Compound, Symmetry, Case, Method, Remark, Result
Ga1 In1 O4 Zn1, P2/m, "oxygen-aluminum pair (O_i–Al_Zn), with its cations ordered, net spin 1 μB at charge 0 and 0 μB at charge -1", DFT-HSE06, one charge is never the lowest (negative U); such energies were too low in their lab check, "vertical absorption energy for exciting an electron from the defect at charge -1 to the conduction band 2.51 eV; vertical PL energy, valence band hole captured by the defect at q = -1 0.51 eV"
ceria (CeO2), Fm-3m, "vacancy of O, net spin 1 μB at charge +1 and 2 μB at charge 0", DFT-r2SCAN, such energies were too low in their lab check, "vertical absorption energy for exciting an electron from the defect at charge 0 to the conduction band 0.23 eV; vertical PL energy, valence band hole captured by the defect at q = 0 2.00 eV"
baddeleyite (ZrO2), -, "technetium at the zirconium position (Tc_Zr), net spin 2 μB at charge -3 and 1 μB at charge -4, in a metastable form at charge -4", DFT-r2SCAN, one charge is never the lowest (negative U); the spin is unsure; one charge would lose its carrier to a band; such energies were too low in their lab check, vertical absorption energy for exciting an electron from the defect at charge -4 to the conduction band 0.95 eV
rhombohedral LaAlO3, -, "nitrogen at the oxygen position (N_O), net spin 1 μB at charge +2 and 2 μB at charge +1, in a metastable form at charge +1", DFT-HSE06, one charge is never the lowest (negative U); a lower electronic state was found; such energies were too low in their lab check, "vertical absorption energy for exciting an electron from the defect at charge +1 to the conduction band 2.34 eV; vertical PL energy, valence band hole captured by the defect at q = +1 3.13 eV"
zinc-blende GaP, F-43m, "hafnium at the gallium position (Hf_Ga), net spin 1 μB at charge 0 and 2 μB at charge -1", HISS, such values missed their lab check, "vertical absorption energy for exciting an electron from the defect at charge -1 to the conduction band 0.19 eV; vertical PL energy, valence band hole captured by the defect at q = -1 2.35 eV; optical ionization energy (vertical) for hole detrapping from charge 0 2.49 eV"
cubic Y2O3, Ia-3, "Ni on Y's site, on the Y site with 6 O neighbours at a mean 2.28 Å, net spin 1 μB at charge -2 and 0 μB at charge -3, in a metastable form at charge -3", DD-r²SCAN, it has rearranged away from the named sites; such values missed their lab check, vertical absorption energy for exciting an electron from the defect at charge -3 to the conduction band 1.66 eV
alpha-quartz SiO2, -, "phosphorus-boron pair (P_Si–B_Si), net spin 1 μB at charge -1 and 0 μB at charge -2, in a metastable form at charge -2", DFT-HSE06, one charge is never the lowest (negative U); the pair isn't bound at some charges; such energies were too low in their lab check, "vertical absorption energy for exciting an electron from the defect at charge -2 to the conduction band 3.73 eV; vertical PL energy, valence band hole captured by the defect at q = -2 4.10 eV"
diamond cubic Si, -, "fluorine-tin pair (F_i–Sn_Si), net spin 0 μB at charge +1 and 1 μB at charge 0, in a metastable form at charge +1", DFT-r2SCAN, it has rearranged away from the named sites; one charge is never the lowest (negative U); the pair isn't bound at some charges; such energies were too low in their lab check, "vertical absorption energy for exciting an electron from the defect at charge 0 to the conduction band 0.16 eV; vertical PL energy, valence band hole captured by the defect at q = 0 0.61 eV"
rutile SnO2, P42/mnm, "Pd on Sn's site, net spin 0 μB at charge 0 and 1 μB at charge -1", DD-r²SCAN, such values missed their lab check, "vertical absorption energy for exciting an electron from the defect at charge -1 to the conduction band 1.95 eV; vertical PL energy, valence band hole captured by the defect at q = -1 2.04 eV"
bixbyite In2O3, Ia-3, "Co on In's site, on the In site with 6 O neighbours at a mean 2.18 Å, net spin 3 μB at charge +1 and 4 μB at charge 0, in a metastable form at charge +1", DFT-r2SCAN, a lower electronic state was found; the spin is unsure; the host also self-traps holes; such energies were too low in their lab check, optical ionization energy (vertical) for hole detrapping from charge +1 1.56 eV
hexagonal La2O3, P-3m1, "hafnium at the lanthanum position (Hf_La), net spin 1 μB at charge 0 and 0 μB at charge -1, in a metastable form at charge 0", HISS, one charge is never the lowest (negative U); such values missed their lab check, vertical absorption energy for exciting an electron from the defect at charge -1 to the conduction band 1.27 eV
cubic ZnS, -, "sulfur-site vacancy (V_S), net spin 0 μB at charge 0 and 1 μB at charge -1", DFT-r2SCAN, such energies were too low in their lab check, "vertical absorption energy for exciting an electron from the defect at charge -1 to the conduction band 1.00 eV; vertical PL energy, valence band hole captured by the defect at q = -1 1.71 eV"
beta-Ga2O3, C2/m, "hydrogen-zinc pair (H_i–Zn_Ga), on the Ga site with 4 O neighbours at a mean 1.84 Å, net spin 1 μB at charge +1 and 0 μB at charge 0", DFT-r2SCAN, the host also self-traps holes; such energies were too low in their lab check, optical ionization energy (vertical) for hole detrapping from charge +1 0.91 eV
zinc-blende CdTe, F-43m, "Cr on Cd's site, net spin 4 μB at charge 0 and 5 μB at charge -1", DFT-r2SCAN, such energies were too low in their lab check, "vertical absorption energy for exciting an electron from the defect at charge -1 to the conduction band 0.25 eV; vertical PL energy, valence band hole captured by the defect at q = -1 0.93 eV"
wurtzite BeO, -, "fluorine at the oxygen position (F_O), net spin 0 μB at charge -1 and 1 μB at charge -2", HISS, one charge is never the lowest (negative U); such values missed their lab check, "vertical absorption energy for exciting an electron from the defect at charge -2 to the conduction band 2.70 eV; vertical PL energy, valence band hole captured by the defect at q = -2 8.15 eV"
β-Si3N4, P63/m, "Ge on Si's site next to interstitial H, net spin 1 μB at charge -2 and 0 μB at charge -3, in a metastable form at charge -2", DFT-r2SCAN, it has rearranged away from the named sites; one charge is never the lowest (negative U); the pair isn't bound at some charges; such energies were too low in their lab check, "vertical absorption energy for exciting an electron from the defect at charge -3 to the conduction band 2.40 eV; vertical PL energy, valence band hole captured by the defect at q = -3 2.59 eV"
HfZrO4, Pc, "Al on Hf's site, net spin 2 μB at charge +1 and 1 μB at charge 0", HISS, the same atoms are lower as another defect; the host also self-traps holes; such values missed their lab check, optical ionization energy (vertical) for hole detrapping from charge +1 2.40 eV
wurtzite GaN, P63mc, "germanium-fluorine pair (Ge_Ga–F_N), net spin 0 μB at charge +3 and 1 μB at charge +2", DD-r²SCAN, one charge is never the lowest (negative U); the pair isn't bound at some charges; such values missed their lab check, "vertical absorption energy for exciting an electron from the defect at charge +2 to the conduction band 3.48 eV; vertical PL energy, valence band hole captured by the defect at q = +2 0.21 eV"
wurtzite ZnO, P63mc, "Ga on Zn's site next to a vacancy of O, net spin 0 μB at charge +3 and 1 μB at charge +2, in a metastable form at charge +2", DFT-HSE06, one charge is never the lowest (negative U); the pair isn't bound at some charges; such energies were too low in their lab check, "vertical absorption energy for exciting an electron from the defect at charge +2 to the conduction band 1.97 eV; vertical PL energy, valence band hole captured by the defect at q = +2 0.58 eV"
MgO, Fm-3m, "Ni on Mg's site, net spin 2 μB at charge 0 and 1 μB at charge -1", DFT-r2SCAN, such energies were too low in their lab check, "vertical absorption energy for exciting an electron from the defect at charge -1 to the conduction band 2.14 eV; vertical PL energy, valence band hole captured by the defect at q = -1 3.55 eV"
4H-SiC, -, "defect pair of an interstitial hydrogen atom and vanadium at the silicon position, on the hexagonal site of Si, net spin 2 μB at charge 0 and 1 μB at charge -1, in a metastable form at charge 0", DFT-HSE06, a lower electronic state was found; such energies were too low in their lab check, "vertical absorption energy for exciting an electron from the defect at charge -1 to the conduction band 2.85 eV; vertical PL energy, valence band hole captured by the defect at q = -1 0.29 eV"
2H-WSe2, P63/mmc, "rhenium at the tungsten position (Re_W), net spin 0 μB at charge +1 and 1 μB at charge 0", DFT-r2SCAN, such energies were too low in their lab check, "vertical absorption energy for exciting an electron from the defect at charge 0 to the conduction band 0.37 eV; vertical PL energy, valence band hole captured by the defect at q = 0 0.70 eV"
baddeleyite-type HfO2, -, "niobium-indium pair (Nb_Hf–In_Hf), net spin 1 μB at charge +1 and 0 μB at charge 0", DD-r²SCAN, the host also self-traps holes; such values missed their lab check, optical ionization energy (vertical) for hole detrapping from charge +1 2.24 eV
anatase (TiO2), -, "magnesium at the titanium position (Mg_Ti), net spin 2 μB at charge +2 and 1 μB at charge +1", HISS, the same atoms are lower as another defect; the host also self-traps holes; such values missed their lab check, optical ionization energy (vertical) for hole detrapping from charge +2 2.78 eV
ZnTe, F-43m, "Cl on Te's site, net spin 1 μB at charge 0 and 0 μB at charge -1", DFT-HSE06, one charge is never the lowest (negative U); such energies were too low in their lab check, "vertical absorption energy for exciting an electron from the defect at charge -1 to the conduction band 1.57 eV; vertical PL energy, valence band hole captured by the defect at q = -1 0.67 eV"
alpha-Ge, -, "bismuth-arsenic pair (Bi_Ge–As_Ge), net spin 0 μB at charge +2 and 1 μB at charge +1", DD-r²SCAN, one charge is never the lowest (negative U); the pair isn't bound at some charges; such values missed their lab check, "vertical absorption energy for exciting an electron from the defect at charge +1 to the conduction band 0.50 eV; vertical PL energy, valence band hole captured by the defect at q = +1 0.20 eV"
theta-Al2O3, -, "fluorine at the oxygen position (F_O), on the O site with 3 Al neighbours at a mean 1.79 Å, net spin 1 μB at charge 0 and 0 μB at charge -1, in a metastable form at charge -1", DD-r²SCAN, one charge is never the lowest (negative U); such values missed their lab check, "vertical absorption energy for exciting an electron from the defect at charge -1 to the conduction band 3.46 eV; vertical PL energy, valence band hole captured by the defect at q = -1 5.20 eV"